Simulation summary

Task: estimate the r²SCAN result for the SmMgCu(112̄1) surface (space group No. 189).
Answer: surface energy 1.04 J/m2

Q: What does r²SCAN give for Ir₄Be₃Zn₂ (space group No. 139)?
A: The shear modulus is 105 GPa and the Young's modulus is 271 GPa.

Q: What does DD-r2SCANH give for SmCuO₂ (space group No. 166) (remark: 4f levels left out)?
A: The calculated band gap is 4.40 eV.

Task: estimate the G0W0@r2SCAN result for Zr₃Sn₇O₂₀ (space group No. 10).
Answer: calculated excess of the least direct gap over the band gap by G0W0, before the exciton 0.00 eV

Q: What does HSE06 give for SiCl₂ (space group No. 63)?
A: The calculated least direct gap is 2.90 eV.

Task: estimate the r2SCAN+rVV10 result for Nb₂Mo₂O₁₁ (space group No. 44).
Answer: bulk modulus 80 GPa

Q: What does HSE06 give for K₃LiSi₄ (space group No. 198)?
A: The net magnetic moment is 0.00 μB/atom.

Task: estimate the RPBE result for the Ni₁₀Ge₂BTe₃(001) surface (space group No. 38) (slab: large).
Answer: adsorption energy of Cl by RPBE -0.79 eV, adsorption energy of OH by RPBE -0.89 eV and adsorption energy of Cl less that of OH by RPBE 0.09 eV